DFT (r2SCAN) run on C2HN3 (space group Cc) finished: optical permittivity ε_opt = 4.81, lowest optical phonon frequency at Γ = 472 cm⁻¹, highest Γ-point phonon frequency including LO–TO splitting = 3386 cm⁻¹, average frequency ω_avg of the polar lattice vibrations = 904 cm⁻¹
hybrid DFT (HSE06) run on aluminium thiophosphate (space group I-4) finished: theoretical direct band gap = 3.73 eV
an independent-particle absorption spectrum (r²SCAN+rVV10, shifted to HSE06's gap) run on SiP2OF2 (space group P1) finished: birefringence at 589 nm = 0.480, n(589 nm) = 2.44, theoretical absorption onset relative to the band gap = 0.00 eV
r²SCAN+rVV10 run on LiBa2Bi3 (space group I4mm) finished: volume = 34 Å³ per atom
hybrid DFT (HSE06) run on Mo3Se2S4 (space group C2/c) finished: theoretical direct band gap = 1.58 eV
r²SCAN, of the electrons alone run on chalcopyrite BeCN2 finished: optical refractive index = 2.144, birefringence Δn = 0.030
DFT-PBEsol run on Li4ZnAl3 (space group P-4m2) finished: intrinsic resistivity at 300 K = 7 μΩ·cm
optB86b-vdW run on InPS4 (space group Cmcm) finished: ρ_calc = 3.21 g/cm^3, decomposition energy ΔEd (compound minus competing phases) = 35 meV per atom; vs experiment: InPS4 (tetragonal, I-4): density 3.16 g/cm³
DFT-PBEsol run on MgPd2Sn2 (space group P-3m1) finished: electron-phonon resistivity at room temperature along the direction of highest conductivity = 8.08 μΩ·cm, ratio of the largest to the smallest principal resistivity = 1.73, phonon contribution to the electrical resistivity at 77 K (Ziman formula) = 2.15 μΩ·cm, phonon-limited (1/ρ)(dρ/dT) at room temperature = 0.35 % per K, τ_Drude(300 K) = 19.1 fs, ħω_p (PBEsol) = 4.77 eV
r²SCAN+rVV10 run on Tl2MnTcCl6 (space group C2/m) finished: electron density-of-states effective mass = 2.87 m₀, electron effective mass in the lightest direction = 2.15 m₀, effective electron mass mn* in the direction of largest mass = 10.53 m₀, interband spacing to the next-higher band at the electron band edge = 0.26 eV, hole DOS mass = 3.58 m₀, lowest hole effective mass in any crystal direction = 2.99 m₀
r²SCAN+rVV10 run on Tl3PO3S (space group R-3) finished: volume = 21 Å³ per atom
r²SCAN+rVV10 run on LuAuO2 (space group R-3m), gap: HSE06, wavelength: 589, thickness: 500 finished: theoretical Kane energy EP of the lowest direct interband transition = 5.72 eV